Q: What does transition-state theory on r2SCAN+rVV10 give for the reaction Ru(C5H5)* + H2 → RuH* + CpH on TiN(111), with a full layer of O in the places of the next N, and H on one O in three, carrying the product of O-H* + RuCp2 → O-Ru(C5H5)* + CpH (0.93 nm² cell, gas at 10 Pa) (remark: not checked against measurements; a higher saddle may lie on the way; an unconfirmed saddle; its electronic state is in doubt; the saddle covers only an earlier part of the step; with estimated vibrations)?
A: The log10 of the net rate per site in s⁻¹ at 150 °C, for this reaction in the absence of competing ones is -28.6, the log10 of the net rate per site in s⁻¹ at 250 °C, for this reaction in the absence of competing ones is -21.8, the log10 of the net rate per site in s⁻¹ at 350 °C, for this reaction in the absence of competing ones is -17.2 and the log10 of the net rate per site in s⁻¹ at 450 °C, for this reaction in the absence of competing ones is -14.0.

Task: estimate the transition-state theory on rev-vdW-DF2//r2SCAN+rVV10 result for the reaction [C2H3O2]* + HfCp2Cl2 → Cl* + [C2H3O2]Hf(C5H5)2Cl* (HfCp2Cl2 = dichlorobis(cyclopentadienyl)hafnium) at a full inhibitor layer of acetic acid (bound by AcOH → C2H3O2* + ½ H2; 7.6 per nm²), less one molecule per cell, on bare Ru(0001) (1.57 nm² cell, gas at 10 Pa) (remark: not checked against measurements; from a constrained structure, not a true saddle; with estimated vibrations).
Answer: log10 of the net rate per site in s⁻¹ at 150 °C, for this reaction in the absence of competing ones -22.4, log10 of the net rate per site in s⁻¹ at 250 °C, for this reaction in the absence of competing ones -18.6 and log10 of the net rate per site in s⁻¹ at 350 °C, for this reaction in the absence of competing ones -15.9